Computed values

We ran r2SCAN+D3(BJ)+SOC on neutral antisite Mo on the W sublattice (Mo_W) (next to 4 Mo and 4 W) in MoW2Ta (F-43m) (32-atom supercell) and found that its N(E) within ~0.4 eV of E_F is 0.422 states/eV per atom. When the (100) In5P2As3 surface (I-4m2) (6.4 Å thick) is calculated with r2SCAN+D4, the E_surf is 0.76 J m-2. We ran DFT-PBEsol on neutral antisite Ti on the Zr sublattice (Ti_Zr) in Ti3Zr2N5 (Immm) (50-atom supercell) and found that its N(E) within ~0.4 eV of E_F is 0.416 states/eV per atom. We ran EAM (force field) on the (100) AlNi5Pt6 surface (C2/m) (6.5 Å thick) and found that its E_surf is 2.40 J m-2. When undoped SnCdCu2S4 (tetragonal, I-42m) is measured, the band gap is 1.4 eV. We ran hybrid DFT (HSE06) on Sn-site Mo (Mo_Sn) in stannite SnCdCu2S4 (I-42m) (on 1 of 5 sublattice sites) and found that its computed widest gap in the density of states around E_F is 1.261 eV, its computed highest occupied to lowest unoccupied eigenvalue gap is 1.261 eV, its net μ_spin per cell is 2 μ_B and its max. atomic spin moment m_s is 1.597 μ_B. When Ir-site As (As_Ir) in IrKCs2Br6 (Fm-3m) (on 1 of 4 sublattice sites) is calculated with DFT (r2SCAN), the a-axis lattice constant is 11.29 Å, the mean distance between the dopant and its 6 nearest neighbours is 2.641 Å and the change in cell volume per atom is 1.962 %. When W2Mo9 (C2/m) is calculated with SevenNet-l3i5 (machine-learned potential), the shear modulus (VRH average) is 45.17 GPa, the Hill-averaged Young's modulus is 128.5 GPa, the Voigt-Reuss-Hill Poisson ratio ν_VRH is 0.423, the polycrystalline longitudinal elastic wave velocity v_l is 5.383 km/s, the transverse elastic wave velocity in the polycrystal is 1.970 km/s and the θ_D from the mean sound velocity is 264.5 K. When the (100) surface of Ni2InSn2 (Pmmn) (6.6 Å film) is calculated with DFT-PBEsol, the E_surf is 0.85 J m-2. When Ca-site Sc (Sc_Ca) in Ti3Ca2O8 (C2/m) (on 1 of 8 sublattice sites) is calculated with r2SCAN+D3(BJ)-ATM (remark: doubtful), the net μ_spin per cell is 0.369 μ_B and the max. atomic spin moment m_s is 0.029 μ_B. We ran r2SCAN+SOC on Rh-site Na (Na_Rh) in RhNb (P4/mmm) (on 1 of 16 sublattice sites) and found that its N(E) within ~0.4 eV of E_F is 0.792 states/eV per atom. When AgBiF4 (P4/mmm) is calculated with DFT-PBEsol, the shear modulus (VRH average) is 23.57 GPa, the Hill-averaged Young's modulus is 64.39 GPa, the single-crystal elastic constant C11 is 136.8 GPa, the single-crystal elastic constant C12 is 69.55 GPa and the single-crystal elastic constant C13 is 53.56 GPa. When a neutral F vacancy (site 1 of 3) in AgCu4F8 (C2/m) (26-atom cell, from the pure elements) is calculated with DFT (LDA) (remark: doubtful: it includes the strain energy of another functional's geometry), the formation enthalpy is 3.40 eV. We ran hybrid DFT (HSE06) on a neutral Sb-on-Al antisite (next to 4 Sb) in Al5PSb4 (I-4) (40-atom cell, from the pure elements) (remark: doubtful: it includes the strain energy of another functional's geometry) and found that its formation enthalpy is 2.12 eV. When Pd5YMgP2 (P4/mmm) is calculated with MACE-MPA-0 (machine-learned potential), the bulk modulus B is 126 GPa. When Al substituting for Sn in Mg9GaSn2 (P4/mmm) (1 in 8) is calculated with DFT (r2SCAN), the substitutional energy is 0.68 eV. We ran hybrid DFT (HSE06) on the (100) In2Au2Ca surface (I4/mmm) (4.3 Å thick) and found that its N(E) within ~0.2 eV of E_F is 0.517 states/eV per atom. When Mg-site Re (Re_Mg) in monoclinic WMgO4 (on 1 of 4 sublattice sites) is calculated with vdW-DF-cx (remark: doubtful: it includes the strain energy of another functional's geometry), the substitutional energy is 6.31 eV. When Bi4TiHf3 (Pmmn) is calculated with r2SCAN+SOC, the N(E) within ~0.4 eV of E_F is 0.704 states/eV per atom. We ran DFT (LDA) on Si-site In (In_Si) in NiPtSi (P4/nmm) (on 1 of 8 sublattice sites) and found that its N(E) within ~0.4 eV of E_F is 0.200 states/eV per atom. When Cu-site Ag (Ag_Cu) (next to 4 Al, 1 Cu and 3 Ni) in Al2Cu3Ni3 (R3m) (on 1 of 12 sublattice sites) is calculated with DFT (r2SCAN), the substitutional energy is 0.91 eV. When neutral antisite Al on the Ni sublattice (Al_Ni) (next to 6 Al and 3 Hf) in Al4Ni2HfY (Amm2) (32-atom supercell, referenced to the pure elements) is calculated with DFT (r2SCAN), the formation enthalpy is 1.78 eV. When rock-salt ScS (Fm-3m) is calculated with optB88-vdW, the N(E) within ~0.4 eV of E_F is 0.553 states/eV per atom. We ran hybrid DFT (HSE06) on GaAlSr3As4 (Cm) (remark: doubtful: it includes the strain energy of another functional's geometry) and found that its enthalpy of mixing ΔH_mix from the C2/m end members Sr3Ga2As4 and Sr3Al2As4 is 0.620 meV per atom. When a 2D slab of VMg2I6 (C2/m) (1L nanosheet) is calculated with HSE06+D3(BJ) (remark: doubtful), the conduction-band effective mass is 1.32 mₑ.